Simulation summary

With DFT (PBEsol), we obtain for ScSeF [P4/nmm] an average electron effective mass of 0.47 m₀.
With rSCAN, we obtain for MgIn$_2$GeN$_4$ [#6] an atomic volume of 13.8 Å³/atom.